DFT results

crystal & space group & method & remark & ΔE_mix vs. Imm2 CdHg6SeTe6 and Imm2 CdHg6SeS6 [meV/atom] \\
\hline
CdHg6SeTe2S4 & Cm & LDA & doubtful: it includes the strain energy of another functional's geometry & 13.22 \\